First-principles data

When Ba3SrNb2O9 [P-3m1, no. 164] (uniaxially strained by +2.4% along [11-20]) is calculated with r2SCAN (remark: doubtful: the result may have an error that comes from the set-up or the analysis), the effective mass of electrons is 0.89 mₑ.

We ran LDA on rhombohedral Al4C3 [R-3m] (+3.38% shear strain between [0001] and [11-20]) and found that its effective mass of electrons is 0.36 mₑ.

We ran WC on Ag2ZnGa2S5 [Cm] (-0.5% biaxial strain in the (001) plane) and found that its effective mass of electrons is 0.15 mₑ.

When MgZn4S3Se2 [R3m, no. 160] is calculated with HSE12, the effective mass of electrons is 0.19 mₑ.

We ran SG4 on SnPtSe4 [Imma, no. 74] (remark: doubtful: the gap is so narrow that the bands may be inverted) and found that its effective mass of electrons is 0.34 mₑ.

When K2H4CoS2O10 [P-1, no. 2] is calculated with PBEsol (remark: doubtful), the effective mass of electrons is 6.35 mₑ.

We ran rVV10 on C2N2O6S2 [C2/c] (at 3 GPa) and found that its effective mass of electrons is 2.51 mₑ.

We ran r2SCAN on Sb3Cl14Br [I4/m, no. 87] and found that its effective mass of electrons is 0.35 mₑ.

We ran LDA on chalcopyrite silver gallium sulfide [I-42d, no. 122] and found that its effective mass of electrons is 0.12 mₑ.

When Pb3BeS4 [P4/mmm, no. 123] is calculated with MS-B86bl, the effective mass of electrons is 0.50 mₑ.

When Mg4CdHgS6 [P1, no. 1] (with the lattice vectors of Mg4CdHgSe6) is calculated with r2SCAN, the effective mass of electrons is 0.25 mₑ.

When C6H14N8NiO2 [P21/c, no. 14] (under 4 GPa) is calculated with rev-vdW-DF2, the effective mass of electrons is 1.52 mₑ.